pristine monoclinic HfO2(-111), intact adsorbed acetic acid, adsorbate coverage of 0.76 per nm²; r2SCAN on r2SCAN+rVV10 geometries (remark: at best metastable, as a reacted form is lower); adsorbate-induced vacuum level shift relative to the adsorbate-free surface -0.33 eV
ZrO2 (zirconium oxide) [Pca21, #29], interstitial Cu; DD-RSH-CAM; nearest-neighbour distance d_NN of Cu (neighbour: O), charge +3 1.78 Å; nearest-neighbour distance d_NN of Cu (neighbour: O), charge +2 1.87 Å; nearest-neighbour distance d_NN of Cu (neighbour: O), charge +1 1.91 Å; nearest-neighbour distance d_NN of Cu (neighbour: O), charge -1 2.02 Å